Computed values

crystal, system, functional, remark, result
polar o-phase (Pca21) HfO2 (101) film with 5 layers of metal ions and vacuum on both sides, "bare slab, polar direction along c", HSE06 on r2SCAN+rVV10 geometries, not checked against measurements; includes the effect of the field from its faces' net charge; it may have no barrier to the lower form; only metastable, slab energy in excess of the bulk crystal divided by the total area of both surfaces 1.963 J m⁻²; E − E(bulk monoclinic P21/c) 964.2 meV per cation
polar o-phase (Pca21) ZrO2 (111) film with 5 layers of metal ions and vacuum on both sides, "unpassivated film, in-plane lattice biaxially strained by +1.5%, c is the polar axis", r2SCAN+rVV10, not checked against measurements; includes the effect of the field from its faces' net charge, "surface excess energy per unit area, averaged over both sides and referenced to the equally strained crystal 1.610 J m⁻²; E_rel (ref. bulk m-phase, P21/c, at zero strain) 524.9 meV per cation"
polar o-phase (Pca21) Hf0.5Zr0.5O2 (101) film with 12 layers of metal ions and vacuum on both sides, "polar c axis, layer-by-layer Hf/Zr ordering, no adsorbates", r2SCAN on r2SCAN+rVV10 geometries, not checked against measurements; includes the effect of the field from its faces' net charge; it may have no barrier to the lower form; only metastable, slab energy in excess of the bulk crystal divided by the total area of both surfaces 2.059 J m⁻²; E − E(bulk monoclinic P21/c) 448.8 meV per cation